First-principles data

At the r²SCAN+rVV10 level, BaTl₂Bi₂ (P6₃/mmc) shows a crystal density of 8.13 g/cc, a formation energy with respect to competing phases of 139 meV per atom, a cohesive energy per atom of 2.74 eV atom⁻¹ and a density of states at the Fermi energy of 0.09 per eV per atom.